Computed values

When a surface O atom (bonded to 3 La, and to Al of the adsorbate; 0.8 Å below the adsorbate-free surface's top heavy atom) beside the adsorbed product of the step O-AlEt2* + H2O → O-AlEt(OH)* + C2H6 (earlier: AlEt3 monomer binds at O-H and loses Et as C2H6) on hydroxylated h-La₂O₃(0001) with 10.0 OH nm⁻² (coverage = 0.83/nm2) is calculated with r2SCAN ΔSCF on r2SCAN+rVV10 geometries (remark: its lab check passed, but had no case like this; one of several forms of this termination; the surface is metastable, as it has a lower form; the substrate's O line converged slowly; the product may have lower forms; a little less sure, as it converged slowly), the binding energy offset of the oxygen 1s photoemission peak from the substrate's own peak is 0.80 eV and the core-hole screening contribution to the O 1s BE shift relative to the substrate signal is 0.66 eV.
We ran r2SCAN+rVV10 on the band of the symmetric Si-C stretch of CH3 bonded to Si (the higher in wavenumber of 2 such; one mode per cell) at the reacting site after the step N-H* + SiMe3(NMe2) → N-SiMe3* + HNMe2 on AlN(10-10), with one NH2 on each top Al and one H on each top N (0.9 nm² cell) (remark: the product may have lower forms) and found that its average interatomic distance in the bonds that stretch is 1.879 Å and its Cartesian IFC between the bonded atoms in the bond direction is 14.0 eV/Å².
When a P–vacancy defect pair (P_Ge–V_Si) in zinc-blende SiGe (chemically ordered alloy, total spin moment of 0 μ_B in the +1 charge state and 1 μ_B in the 0 charge state) is calculated with hybrid DFT (HSE06) (remark: such barriers missed their lab check, and real ones can be far lower), the Marcus-theory energy barrier to electron capture, initial charge +1 is 1.32 eV, the classical hole-capture energy barrier from the crossing of the configuration-coordinate curves, initial charge 0 is 0.00 eV and the E_b (Marcus), hole capture, q = 0 is 0.00 eV.
When gaseous SbH2(OiPr) (name: dihydrido(isopropoxo)antimony) is calculated with binary-encounter-Bethe (BEB) theory on G0W0 levels//ωB97X-D3(BJ) (remark: not checked against measurements), the total electron impact ionisation cross-section at 10 eV is 0.0298 Å², the total electron impact ionisation cross-section at 12 eV is 0.705 Å², the total electron impact ionisation cross-section at 15 eV is 2.52 Å², the total electron impact ionisation cross-section at 20 eV is 6.22 Å², the total electron impact ionisation cross-section at 30 eV is 11.4 Å² and the total electron impact ionisation cross-section at 50 eV is 15.3 Å².
When Cu-doped CdTe (F-43m, 9.0×10²⁰ cm⁻³, 6.25% of Cd sites substituted) (neutral dopants in a periodic supercell, lattice constants fixed at the undoped r2SCAN+rVV10 values, without SOC) is calculated with DFT (r2SCAN) (remark: the same calculation in HSE06 missed its lab check; the mass is rough, as the band is strongly mixed), the optical effective mass of the valence-band holes is 0.675 m_0 and the intraband plasma frequency is 1.36 eV.
We ran r2SCAN+rVV10 on a surface O atom (bonded to 2 Cu, and to C of the adsorbate; 0.1 Å above the adsorbate-free surface's top heavy atom) beside intact adsorbed Mo(CO)6 on clean Cu₂O(111) surface (coverage = 0.81/nm2) (remark: another termination may be more stable; the surface is metastable, as it has a lower form; partly dissociated, with a bond stretched by over 18%; includes a rearrangement of the slab; a bond of the surface opens) and found that its shortest O–Cu bond is 1.83 Å, its maximum O–Cu bond length is 2.11 Å and its distance from surface O to the bonded C atom of the adsorbate is 1.32 Å.
We ran hybrid DFT (HSE06) on the near-interface P_Si centre in HfO₂/SiO₂/Si₀.₇₅Ge₀.₂₅(001) with Si₀.₇₅Ge₀.₂₅ strained to Si (Si₀.₇₅Ge₀.₂₅ side, 2.1 Å from interface 1, i.e. the upper (001) face of Si₀.₇₅Ge₀.₂₅ meeting SiO₂) (remark: one site in one model; includes a wider rearrangement of the stack; this method missed its lab check) and found that its E(+1/0) − E_V, with E_V of Si₀.₇₅Ge₀.₂₅ is 0.54 eV.
We ran ωB97M-V//ωB97X-D3(BJ) on gaseous VPhCl3 (name: trichloro(phenyl)vanadium) and found that its V 3d character of the orbital vacated on vertical ionization is 78 %, its Cl 3p character of the orbital vacated on vertical ionization is 18 % and its root-mean-square orbital radius r_rms of the electron removed by vertical ionization is 1.3 Å.
We ran hybrid DFT (HSE06) on substitutional C on the Si site with added H near the SiO₂/4H-SiC{0001} interface (6.4 Å deep in 4H-SiC, interface 2, C-face (0001̄) 4H-SiC/SiO₂) (remark: one site in one model; the passivant doesn't stay bonded at the defect) and found that its M_tot (spin) for charge state 0 is 1 μB and its max. Hirshfeld spin per atom (C, q = 0) is 0.43 μB.
When substitutional hydrogen on an oxygen site, H_O, in amorphous indium gallium tin oxide (In:Ga:Sn = 4:1:1) is calculated with hybrid DFT (HSE06) (remark: a learned potential made the glass; not checked against measurements), the spread (1σ) over sites in the reaction energy per H of H₂ gas filling the vacancy, with charge 0 empty and +1 filled and the Fermi energy at the CBM is 0.38 eV and the spread (1σ) over sites in the reaction energy per H of H₂ gas filling the vacancy, with charge +2 empty and +1 filled and the Fermi energy at the CBM is 0.42 eV.
When a Ga atom (bonded to 4 O; 3.34 Å from the defect) at interstitial H (charge -1; as H on metal; nearest metals In at 1.8 Å, In at 1.9 Å, In at 2.7 Å, In at 3.0 Å and Zn at 3.2 Å) in non-crystalline In–Ga–Zn oxide with [In]:[Ga]:[Zn] = 3:2:1 is calculated with LAK on r2SCAN geometries (remark: such values missed their lab check; a learned potential made the glass; usually not the lowest form at this charge), the ⁷¹Ga quadrupolar coupling constant C_Q is 18.3 MHz.
We ran ωB97M-V/SMD//B3LYP-D4 on the aqueous cleavage of the Si-N bond of Si(OSiH3)3-NHSiH3 (a cluster model of silicon oxynitride) by water (helped by NH3) (3 further explicit waters, etchant at 1 mol/L, associative path) (remark: this method missed its lab check) and found that its ΔE(IM3, adduct) relative to separated reactants is -52.0 kJ/mol, its electronic energy of the fourth transition structure (breaking of the Si–N bond) measured from the reactants at infinite separation is -45.1 kJ/mol and its E_el(product complex) − E_el(separated reactants) is -83.2 kJ/mol.
We ran G0W0@ωB97X-D3(BJ)//ωB97X-D3(BJ) on gaseous Ga(allyl)3 (name: tris(allyl)gallium) (remark: not checked against measurements) and found that its BE of occupied level 2 (levels counted from the highest, degeneracies grouped) is 9.4 eV, its BE of occupied level 3 (levels counted from the highest, degeneracies grouped) is 11.0 eV, its BE of occupied level 4 (levels counted from the highest, degeneracies grouped) is 11.3 eV, its BE of occupied level 5 (levels counted from the highest, degeneracies grouped) is 12.5 eV, its BE of occupied level 6 (levels counted from the highest, degeneracies grouped) is 12.7 eV and its BE of occupied level 7 (levels counted from the highest, degeneracies grouped) is 13.2 eV.
When interstitial Fe in monoclinic HfO2 [P21/c] (in its lowest form at each charge) is calculated with DD-r2SCAN (remark: the supercell may bias an open shell's anisotropy; not checked against measurements), the rate of change of the formation energy with equibiaxial tensile strain in (001), charge +3, Fermi level at the top of the valence band is -137 meV/% and the strain derivative of the defect formation energy under uniaxial tension along [100], charge state +3, Fermi level at the VBM is 14 meV/%.
We ran ωB97M-V//ωB97X-D3(BJ) on the gas-phase silylation NbH3Cp2 + SiH4 → NbH2(SiH3)Cp2 + H2 (remark: not checked against measurements; a lower saddle may exist) and found that its enthalpy barrier at 298 K with respect to the free reactants on the singlet potential energy surface is 212.0 kJ/mol.
We ran B3LYP-D4/C-PCM on the first transition state in the aqueous cleavage of the Si-O bond of Si(OH)3-OGe(OH)3 (a cluster model of SiGe's oxide) by HF with HCl (3 further explicit waters, etchant at 1 mol/L, its parts already together, associative path; at this point: Si-F forms) and found that its Si–O(leaving group) distance is 1.646 Å, its imaginary frequency (absolute value) is 190 cm⁻¹, its d(Si–F) of the forming bond is 2.208 Å and its angle of the bond being formed to the leaving-group bond is 82 deg.
We ran DD-r2SCAN on Mg on Si's site next to interstitial F in 4H-SiC [P63mc] (on the hexagonal site of Si, net spin 0 μB at charge -1 and 1 μB at charge -2, in a metastable form at charge -1) (remark: a lower electronic state was found; one charge is never the lowest (negative U); one vibration describes it poorly; from an extrapolated curve; such values missed their lab check) and found that its electron–phonon coupling strength (Huang–Rhys factor) in charge state -2, from the geometry of charge state -1 is 110.
We ran rev-vdW-DF2 on Co(Me-amd)2 adsorbed on Si-terminated CoSi2(111) precovered with 6.1 I per nm² (1.49 nm² cell, Me-amd: N,N'-dimethylacetamidinate) (remark: this method missed its lab check on clean surfaces; an adsorbed state may be short-lived; the search may have missed a lower arrangement of the layer) and found that its adsorption energy, with more negative values meaning stronger binding is -1.15 eV.
When chd adsorbed on Mo(110) precovered with 2.3 (Cp) per nm² (1.75 nm² cell, chd: 1,3-cyclohexadiene) is calculated with RPBE//rev-vdW-DF2 (remark: the same calculation in rev-vdW-DF2 missed its lab check on clean surfaces; the clean surface's cell may differ in width), the adsorption energy difference from the bare surface (positive if weaker) is 1.10 eV.
We ran LAK on r2SCAN geometries on Si-doped GaP (F-43m, 3.9×10²⁰ cm⁻³, 1.56% of P sites substituted) (without spin-orbit coupling, periodic arrangement of neutral dopant atoms, undoped bulk r2SCAN cell dimensions) (remark: the same calculation in HSE06 missed its lab check) and found that its calculated Δ(E_C − E_V) on doping for the host-like band edges is -0.104 eV.
We ran PW6B95-D3(BJ)//ωB97X-D3(BJ) on the gas-phase insertion ZrCl4 + GeH2 → Zr(GeH2Cl)Cl3 (remark: the same calculation in ωB97M-V missed its lab check on transition metals' reaction enthalpies; the bond is only partly broken in the product) and found that its heat of reaction ΔH at 298 K is -95.0 kJ/mol.
We ran hybrid DFT (HSE06) on Ag on a lattice site in C [Fd3̄m] (charge 0, spin 3/2, about Td symmetry, nucleus: C with 4 C at 1.49 to 1.56 Å, 2.58 Å from the atom with the most spin, mean of 12 alike) and found that its ¹³C Fermi contact term a is -5.36 MHz, its dipolar ¹³C hyperfine coupling constant T (A∥ = a_iso + 2T) is 0.55 MHz, its N↑ − N↓ in the atom's Voronoi cell is 0.005 electrons, its net s-electron spin within the atom's projector augmented-wave sphere is -0.002 electrons and its local p-channel spin population (PAW-sphere projection) is -0.008 electrons.
When Nb at the Mg position in Al₂MgO₄ spinel (under the most favourable growth conditions for the dopant, Δμ_Nb = -0.27 eV and Δμ_Mg = -2.07 eV relative to the elemental phases) is calculated with r2SCAN with HSE06 band edges (remark: the defect may not keep this charge in a larger cell; not checked against measurements), the formation energy at the VBM for charge state -3 is 26.78 eV.
We ran DLPNO-CCSD(T)/CBS//B3LYP-D4 plus ωB97M-V/SMD solvation with no outer waters and a literature proton hydration energy on [Sn(HSO₄)(H₂O)₄]⁺ = [Sn(SO₄)(H₂O)₃] + H₂O + H⁺ (aqueous) (ligand, in any protonation state: sulfate) (remark: the same calculation in ωB97M-V/SMD missed its lab check; the method's mean absolute error on like measurements is 4.4 log units) and found that its pKa (25 °C) is -7.2.